{"formula": "the reaction IrCl(CO)3* → Ir(CO)3* + Cl* on Si-terminated IrSi(011) (axes b < a < c) precovered with 19.1 Ir per nm²", "case": "1.57 nm² cell", "xc": "rev-vdW-DF2", "Ir-Cl bond length in the transition state (breaking bond) [angstrom]": 2.90, "imaginary frequency of the transition state (magnitude, rigid slab) [cm⁻¹]": 73, "net atomic Bader charges summed over the adsorbate in the transition state [e]": -0.81, "ZPE correction to the forward barrier [eV]": -0.02}
{"formula": "IrCl3* → IrCl2* + Cl* on Ir(111) precovered with 4.8 C2H5/nm²", "case": "periodic surface cell of 1.03 square nanometres", "xc": "rev-vdW-DF2", "remark": "the layer rearranges into a higher form than its reference, and a lower one may exist", "Ir-Cl bond length in the transition state (breaking bond) [angstrom]": 2.74, "imaginary frequency of the transition state (magnitude, rigid slab) [cm⁻¹]": 68, "net atomic Bader charges summed over the adsorbate in the transition state [e]": -0.68, "ZPE correction to the forward barrier [eV]": -0.02}